Computed values

Crystal & System & Method & Remark & Result \\
\hline
clean Mo(110) surface & inhibitor layer of butylamine (bound by BuNH2 → C4H10N* + ½ H2), lateral cell area: 1.54 nm² & RPBE//r2SCAN+rVV10 & r2SCAN+rVV10 missed its lab check on layers' densities and losses & reaction energy per added molecule from 0 to 0.7 per nm² -0.50 eV; reaction energy per added molecule from 0.7 to 1.3 per nm² -0.54 eV; reaction energy per added molecule from 1.3 to 2 per nm² -0.26 eV; reaction energy per added molecule from 2 to 2.6 per nm² -0.41 eV; reaction energy per added molecule from 2.6 to 3.3 per nm² 0.59 eV; reaction energy per added molecule from 3.3 to 3.9 per nm² -0.74 eV \\
clean Cu(111) surface & inhibitor layer of 1-hexene (bound by BuCHCH2 → C6H11* + ½ H2), lateral cell area: 1.48 nm² & r2SCAN+rVV10 & this method missed its lab check on layers' densities and losses & reaction energy per added molecule from 0 to 0.7 per nm² -0.36 eV; reaction energy per added molecule from 0.7 to 1.3 per nm² -0.36 eV; reaction energy per added molecule from 1.3 to 2 per nm² -0.31 eV \\
pristine m-HfO$_2$($\bar{1}$11) & ordered monolayer of the carboxylic acid C12H24O2 (R-COOH → RCOO* + H*, R = undecyl, H* on a surface anion) & optB88-vdW on rev-vdW-DF2 geometries & not checked against measurements; a small difference, which magnifies errors & reaction energy ΔE$_r$ per molecule inserted into the monolayer (from 2.29 to 4.58 molecules/nm², negative if downhill) -3.0 eV \\
methylated amorphous SiO$_2$ with 2.8 Si-CH$_3$/nm² and 1.4 OH/nm² (model of SiOCH) & inhibitor layer of benzotriazole (bound by benzotriazole + OH* → C6H4N3* + H2O), lateral cell area: 1.45 nm² & HSE06-D3(BJ)//r2SCAN+rVV10 & r2SCAN+rVV10 missed its lab check on layers' densities and losses; another form might fill its gaps; one patch of a glass that a learned potential made; the full layer is unfavourable at 200 °C and 100 Pa; the slab may have a lower form; this layer may not form & reaction energy per added molecule from 0 to 0.7 per nm² 0.25 eV; reaction energy per added molecule from 0.7 to 1.4 per nm² 1.60 eV \\
bare Cu2O(111) & ordered monolayer of the thiol C11H24S (R-SH → RS* + H*, R = undecyl, H* on a surface anion) & rev-vdW-DF2 & not checked against measurements; a non-stoichiometric surface may be more stable; a small difference, which magnifies errors; at one density or more, the molecules pull a cation off the surface, and may etch it; at one density or more, includes a rearrangement of the surface & reaction energy ΔE$_r$ per molecule inserted into the monolayer (from 3.23 to 4.84 molecules/nm², negative if downhill) -2.5 eV \\
clean W(110) surface & inhibitor layer of 2,2,6,6-tetramethyl-3,5-heptanedione (enol) (bound by Hthd → C11H19O2* + ½ H2), lateral cell area: 1.48 nm² & rev-vdW-DF2//r2SCAN+rVV10 & r2SCAN+rVV10 missed its lab check on layers' densities and losses; this form may be reached only by further steps & reaction energy per added molecule from 0 to 0.7 per nm² -3.20 eV; reaction energy per added molecule from 0.7 to 1.3 per nm² -3.24 eV; reaction energy per added molecule from 1.3 to 2 per nm² -0.32 eV \\
TiN(100) (clean surface) & inhibitor layer of acetylacetone (enol) (bound by Hacac → C5H7O2* + ½ H2), lateral cell area: 1.78 nm² & RPBE//r2SCAN+rVV10 & r2SCAN+rVV10 missed its lab check on layers' densities and losses; its electronic state is in doubt & reaction energy per added molecule from 3.4 to 3.9 per nm² 2.38 eV \\
amorphous WO3 with 4.1 OH per nm² (a model of tungsten's native oxide) & inhibitor layer of butanethiol (bound by BuSH + OH* → C4H9S* + H2O), 1.46 nm² cell & HSE06-D3(BJ)//r2SCAN+rVV10 & r2SCAN+rVV10 missed its lab check on layers' densities and losses; one patch of a glass that a learned potential made; the full layer is unfavourable at 200 °C and 100 Pa; this layer may not form & reaction energy per added molecule from 3.4 to 4.1 per nm² 0.11 eV \\
bare Au(111) surface & ordered monolayer of the thiol C11H24S (R-SH → RS* + ½ H2, R = undecyl) & BEEF-vdW on rev-vdW-DF2 geometries & not checked against measurements; without the metal adatoms that real thiolates bind; without the herringbone reconstruction; a small difference, which magnifies errors & reaction energy ΔE$_r$ per molecule inserted into the monolayer (from 3.92 to 4.58 molecules/nm², negative if downhill) -1.2 eV; reaction energy ΔE$_r$ per molecule inserted into the monolayer (from 4.58 to 5.49 molecules/nm², negative if downhill) 1.5 eV \\
bare Ru(0001) & inhibitor layer of 1-hexene (bound by BuCHCH2 → C6H11* + ½ H2), 1.57 nm² cell & rev-vdW-DF2//r2SCAN+rVV10 & r2SCAN+rVV10 missed its lab check on layers' densities and losses & reaction energy per added molecule from 0 to 0.6 per nm² -1.56 eV; reaction energy per added molecule from 0.6 to 1.3 per nm² -1.52 eV; reaction energy per added molecule from 1.3 to 1.9 per nm² -1.54 eV; reaction energy per added molecule from 1.9 to 2.5 per nm² -1.27 eV; reaction energy per added molecule from 2.5 to 3.2 per nm² -0.69 eV; reaction energy per added molecule from 3.2 to 3.8 per nm² -1.34 eV \\
Al$_2$O$_3$(0001) (α phase, clean surface) & ordered monolayer of the sulfonic acid C6H6O3S (R-SO3H → RSO3* + H*, R = phenyl, H* on a surface anion) & optB88-vdW on rev-vdW-DF2 geometries & not checked against measurements; a small difference, which magnifies errors; at one density or more, includes a rearrangement of the surface & reaction energy ΔE$_r$ per molecule inserted into the monolayer (from 3.41 to 5.11 molecules/nm², negative if downhill) -2.3 eV \\
amorphous Si3N4 with 4.3 NH2 and 4.3 NH per nm² & inhibitor layer of imidazole (bound by imidazole → C3H3N2* + H*, opening a bond of the surface), 1.16 nm² cell & r2SCAN+rVV10 & this method missed its lab check on layers' densities and losses; one more molecule would fit; one patch of a glass that a learned potential made; sensitive to the site; the slab has a lower form; this layer may not form & reaction energy per added molecule from 0.9 to 1.7 per nm² -1.25 eV; reaction energy per added molecule from 1.7 to 2.6 per nm² -0.26 eV \\